DFT results

Within hybrid DFT (HSE06), V_O–S complex near the a-SiO2/a-InGaZnO4 interface (in the amorphous InGaZnO4, 0.7 Å away from interface 2) (remark: one site in one model; shallow levels aren't counted) is found to have a stable charge state q at EF = EV (amorphous InGaZnO4) of 2 e and a defect charge state with the Fermi level at the conduction band edge of amorphous InGaZnO4 of 0.00 e.